According to r2SCAN+U, In<sub>3</sub>VO<sub>6</sub> [R-3] has a ΔE<sub>f</sub> of -2.1 eV per atom.
At the DFT (r2SCAN) level, MnGaSi [P4/nmm] shows a ΔE<sub>f</sub> of -0.2 eV per atom.
At the DFT (LDA) level, A15 Mo<sub>3</sub>Ir shows a ΔE<sub>f</sub> of -0.1 eV per atom.
At the DFT (r2SCAN) level, Ca2SbH [P4/nmm] shows a ΔE<sub>f</sub> of -1.1 eV per atom.
At the DFT (r2SCAN) level, Nb<sub>2</sub>Mn<sub>3</sub>Ni [P6<sub>3</sub>/mmc] shows a ΔE<sub>f</sub> of -0.1 eV per atom.
At the r2SCAN+U+rVV10 level, NaCu3F7 [C2/c] shows a ΔE<sub>f</sub> of -2.1 eV per atom.
At the DFT (r2SCAN) level, CaMnBi<sub>2</sub> [P4/nmm] shows a ΔE<sub>f</sub> of -0.5 eV per atom.
According to DFT (r2SCAN), Zr<sub>4</sub>Co<sub>4</sub>Si<sub>7</sub> [I4/mmm] has a ΔE<sub>f</sub> of -0.8 eV per atom.
At the DFT (r2SCAN) level, BaGa(BO<sub>3</sub>)F<sub>2</sub> [P6<sub>3</sub>/m] shows a ΔE<sub>f</sub> of -3.1 eV per atom.
According to DFT (r2SCAN), MgHfCu<sub>4</sub> [F-43m] has a ΔE<sub>f</sub> of -0.1 eV per atom.
At the DFT (PBEsol) level, Fe13Ge2 [P-1] shows a ΔE<sub>f</sub> of 0.0 eV per atom.
At the DFT (r2SCAN) level, CaZn2Ge2 [I4/mmm] shows a ΔE<sub>f</sub> of -0.4 eV per atom.
At the r2SCAN+U level, Mn2CrSbO6 [R3] shows a ΔE<sub>f</sub> of -2.0 eV per atom.
At the DFT (r2SCAN) level, chalcopyrite LiInSe<sub>2</sub> [I-42d] shows a ΔE<sub>f</sub> of -1.1 eV per atom.
According to DFT (r2SCAN), pyrochlore La2Ti2O7 [Fd-3m] has a ΔE<sub>f</sub> of -3.6 eV per atom.
According to DFT (r2SCAN), BaCo<sub>12</sub>Si<sub>6</sub> [R-3m] (no spin) has a ΔE<sub>f</sub> of -0.1 eV per atom.